Computed values

compound, symmetry, system, method, remark, maximum displacement of a host atom from its unrelaxed position [Å]
SrCa8Pd6, R-3, "neutral Sr interstitial, 30-atom cell", r²SCAN, -, 0.574
As3In8P5, P3m1, "neutral indium self-interstitial (In_i), supercell of 48 atoms", r²SCAN, -, 0.279
YNi2Ga, P63/mmc, "neutral C interstitial, 32-atom cell", r²SCAN, -, 0.081
BCaPt3, P-31m, "neutral argon interstitial (Ar_i), supercell of 30 atoms", r²SCAN, -, 2.130
In3La10Sb3, P-62m, "neutral indium self-interstitial (In_i), supercell of 32 atoms", r²SCAN, -, 0.923
AlCTi2, R-3m, "neutral nitrogen interstitial (N_i), supercell of 28 atoms", r²SCAN, -, 0.123
LaFe3Ge2, P63/mmc, "neutral O interstitial, 36-atom cell", r²SCAN, doubtful: the cell's symmetry or starting geometry may have kept it from a lower structure, 0.113
BaGe3, I4/mmm, "neutral N interstitial, 32-atom cell", GGA-PBEsol, -, 0.682
Cd2ORb2Se2, C2/m, "neutral cadmium vacancy (V_Cd), supercell of 28 atoms", r²SCAN, -, 0.270
IrLa6Te2, P31m, "neutral lanthanum self-interstitial (La_i), supercell of 27 atoms", r²SCAN, -, 1.059
HfZrO4, I41md, "neutral Zr vacancy, 48-atom cell", HSE, -, 0.248
Ba4SrAu2O8, I4/mmm, "neutral Ba interstitial, 30-atom cell", r²SCAN, -, 0.661